| formula | space group | system | experiment | theory | computed energy band gap [eV] |
|---|---|---|---|---|---|
| zirconium germanate | #119 | - | - | TASK | 4.41 |
| bismuth sulfide | - | two-dimensional structure, in-plane strain: -1%, biaxial | - | DFT-LDA | 1.07 |
| Hg2S6TeZn5 | #160 | biaxially strained by -1% in the (0001) plane | - | DFT-LDA | 0.00 |
| P2Te3Y4 | #215 | - | - | r2SCAN meta-GGA | 0.33 |
| ordered Al0.25Ga0.75P | #215 | biaxially strained by -2.4% in the (001) plane | - | r2SCAN meta-GGA | 1.68 |
| AlBGaN3 | #156 | - | - | r2SCAN meta-GGA | 3.40 |
| ordered Ge2.5Si0.5N4 | #6 | - | - | HSE06@PBE | 3.84 |
| silica | #56 | - | SiO2 (phase not stated): band gap 9.0 eV (300 K) | optB88-vdW | 5.47 |
| Au2Bi | #194 | - | Au2Bi (Fd-3m): band gap 0 eV (a metal, no gap) | r2SCAN meta-GGA | 0.00 |
| rock-salt BaTe | Fm-3m | -3% uniaxial strain along [111] | - | GW (G₀W₀@PBE) | 2.42 |
| ordered ZnS0.8Se0.2 | #160 | - | - | DFT (PBE) | 1.63 |
| InGaPAs | Pm | - | - | HSE06@PBE | 1.19 |
| InAl2BN4 | Pm | on the lattice of GaAl2BN4 | - | HSE06 hybrid DFT | 3.87 |
| indium oxide | #160 | - | In2O3 (Ia-3): band gap 2.72 eV (single crystal, indirect, optical absorption) | RPBE+D3 | 0.52 |
| ordered AlTa0.5Nb0.5O4 | #8 | under biaxial strain of +1.5% in the (001) plane, other dimensions fixed | - | DFT (PBE) | 3.60 |
| GaIn2P3 | #156 | applied [1-100]–[11-20] shear of +3.6% | - | PBE+D3(BJ) | 0.50 |
| Cl2CuLi | #166 | - | - | HSE06 hybrid DFT | 3.96 |
| FeB-type NiY | #62 | pressurized to 5 GPa | - | SCAN | 0.00 |
| GeHfO8Si2 | #156 | - | - | DFT (PBE) | 3.72 |
| lanthanum silver oxysulfide | #129 | - | - | PBE+D3(BJ) | 1.39 |
| ordered Hf0.5Zr0.5N | #123 | biaxially strained by +0.8% in the (001) plane | - | LAK | 0.00 |
| O3Se3Sr2Ti2 | #65 | pressurized to 1.5 GPa | - | DFT (PBE) | 0.00 |
| Ge3Ta5 | #193 | - | Ge3Ta5 (α, I4/mcm): band gap 0 eV (metallic, no gap) | r2SCAN meta-GGA | 0.00 |
| HfO6SnSr2 | #87 | under biaxial strain of +3% in the (001) plane, other dimensions fixed | - | DFT (PBE) | 3.56 |
| SSeSn3Te | #5 | ordered C2 structure with 57% unlike-atom pairs | - | DFT (PBE) | 0.00 |
| CdPbSSe | #160 | - | - | revPBE+D3(BJ) | 0.63 |
| PbSnO2 | - | sheet, +0.8% biaxial strain in its plane | - | PBE0@PBE | 3.97 |
| A15 AlV3 | - | FM | AlV3 (A15, Pm-3n): band gap 0 eV (a metal, no gap) | DFT (PBE) | 0.00 |
| spinel Co2S4Zn | - | - | - | DFT (PBEsol) | 0.51 |
| MgCdSn2O6 | R3 | +3.6% shear strain between [11-20] and [0001] | - | HSE06@PBE | 3.11 |
| NiAs-type chromium monotelluride | - | +1% strain applied along the [11-20] axis | unstrained CrTe (B8_1 (NiAs type), P63/mmc): band gap 0 eV (metallic, no gap) | r2SCAN meta-GGA | 0.00 |
| cubic cesium lead chloride | #221 | biaxially strained by +1.6% in the (111) plane | - | GW (G₀W₀@PBE) | 3.15 |